α-Al2O3 [R-3c], Cd on Al's site, charge +1, spin 1, about C3 symmetry, nucleus: Al with 6 O at 1.84 to 2.01 Å, 2.01 Å from the atom with the most spin by PBEsol on HSE06 geometries (remark: the isotropic part lacks core polarization) -> isotropic ²⁷Al hyperfine coupling a -5.52 MHz, axial ²⁷Al hyperfine coupling b (A∥ = a + 2b) 0.16 MHz
AlN, $\mathrm{Pd_{Al}}$ center, charge -2, spin 1/2, about Cs symmetry, nucleus: Al with 4 N at 1.82 to 1.92 Å, 3.09 Å from the atom with the most spin by HSE06 hybrid DFT (remark: the isotropic part lacks core polarization) -> isotropic ²⁷Al hyperfine coupling a -5.19 MHz, axial ²⁷Al hyperfine coupling b (A∥ = a + 2b) 0.53 MHz